Computed values

Within r²SCAN+rVV10, monoclinic CH4N5Cl (Cc, #9) is found to have a single-crystal elastic constant C11 of 22.7 GPa, a single-crystal elastic constant C12 of 13.5 GPa, a single-crystal elastic constant C13 of 16.0 GPa, a single-crystal elastic constant C22 of 29.9 GPa, a single-crystal elastic constant C23 of 15.5 GPa and a single-crystal elastic constant C33 of 29.1 GPa.

monoclinic Ba3OSeS (P21/m, #11) was studied in r²SCAN+rVV10, where its single-crystal elastic constant C44 equals 12.7 GPa, its single-crystal elastic constant C55 equals 10.1 GPa, its single-crystal elastic constant C66 equals 30.7 GPa, its single-crystal elastic constant C15 equals -6.6 GPa, its single-crystal elastic constant C25 equals -2.1 GPa and its single-crystal elastic constant C35 equals -2.9 GPa.

monoclinic Cs4Fe2O5 (C2/c, #15) was studied in r²SCAN+U, where its single-crystal elastic constant C44 equals 17.6 GPa, its single-crystal elastic constant C55 equals 18.7 GPa, its single-crystal elastic constant C66 equals 12.0 GPa, its single-crystal elastic constant C15 equals -2.8 GPa, its single-crystal elastic constant C25 equals 3.5 GPa and its single-crystal elastic constant C35 equals 5.1 GPa.

Within DFT-r2SCAN, cubic Fe2Al3Si (Fd-3m, #227) is found to have a single-crystal elastic constant C11 of 272 GPa, a single-crystal elastic constant C12 of 67.3 GPa and a single-crystal elastic constant C44 of 90.1 GPa.

Hf5Zr2N2 (C2/m) was studied in DFT-r2SCAN, where its single-crystal elastic constant C46 equals -1.1 GPa.

Within DFT-r2SCAN, Ta6CrAl (Pm-3) is found to have a single-crystal elastic constant C11 of 338 GPa, a single-crystal elastic constant C12 of 110 GPa and a single-crystal elastic constant C44 of 79.7 GPa.

cubic AgRh2S4 (Fd-3m, #227) was studied in DFT-r2SCAN, where its single-crystal elastic constant C11 equals 133 GPa, its single-crystal elastic constant C12 equals 94.8 GPa and its single-crystal elastic constant C44 equals 16.1 GPa.

monoclinic BaSrAs (P21/m, #11) was studied in r²SCAN+rVV10 (remark: elastically unstable), where its single-crystal elastic constant C46 equals -1.9 GPa.